Compound & Symmetry & Case & Functional & Remark & Result \\
\hline
MgO & Fm-3m & B on Mg's site next to Ti on Mg's site, in its lowest form at each charge & HSE06 & the supercell may bias an open shell's anisotropy; not checked against measurements & min. slope of formation energy vs. (001) biaxial tensile strain across orientational variants of the defect, q = +1, E$_F$ = VBM -101 meV/%; biaxial strain coefficient of the defect formation energy ((001) plane, tensile positive), highest value over all orientations, charge state +1, Fermi energy at the valence-band edge -88 meV/%; rate of change of the formation energy with uniaxial-stress tensile strain along [110], q = +1, Fermi energy at the valence band edge, lowest value over orientations -74 meV/%; maximum strain derivative of the defect formation energy over orientations, uniaxial tension along [110], charge state +1, Fermi level at the VBM -10 meV/% \\
ordered Hf$_{0.5}$Zr$_{0.5}$O$_2$ & #7 & titanium replacing hafnium neighboring aluminum replacing zirconium, atomically ordered alloy, global-minimum geometry for each charge state q & HSE06 & the supercell may bias an open shell's anisotropy; not checked against measurements & ∂E^f/∂ε$_{biax}$, (001) plane, tensile ε > 0, q = -2, E$_F$ = VBM 20 meV/%; strain coefficient of the formation energy for uniaxial stress along [100], tension positive, charge state q = -2, E$_F$ = VBM -15 meV/% \\
m-HfO$_2$ & - & tantalum replacing hafnium neighboring scandium replacing hafnium, ground-state configuration in each charge state & HSE06 & the supercell may bias an open shell's anisotropy; not checked against measurements & ∂E^f/∂ε$_{biax}$, (001) plane, tensile ε > 0, q = +1, E$_F$ = VBM 79 meV/%; strain coefficient of the formation energy for uniaxial stress along [100], tension positive, charge state q = +1, E$_F$ = VBM 32 meV/% \\
hafnon (HfO$_4$Si) & - & yttrium replacing hafnium neighboring fluorine replacing oxygen, ground-state configuration in each charge state & HSE06 & the supercell may bias an open shell's anisotropy; not checked against measurements & ∂E^f/∂ε$_{biax}$, (001) plane, tensile ε > 0, q = +1, E$_F$ = VBM -198 meV/%; rate of change of the formation energy with uniaxial-stress tensile strain along [100], q = +1, Fermi energy at the valence band edge, lowest value over orientations -133 meV/%; maximum strain derivative of the defect formation energy over orientations, uniaxial tension along [100], charge state +1, Fermi level at the VBM -55 meV/% \\
theta-Al$_2$O$_3$ & - & magnesium replacing aluminum neighboring fluorine replacing oxygen, ground-state configuration in each charge state & HSE06 & the supercell may bias an open shell's anisotropy; not checked against measurements & ∂E^f/∂ε$_{biax}$, (001) plane, tensile ε > 0, q = +1, E$_F$ = VBM -139 meV/%; strain coefficient of the formation energy for uniaxial stress along [100], tension positive, charge state q = +1, E$_F$ = VBM -24 meV/% \\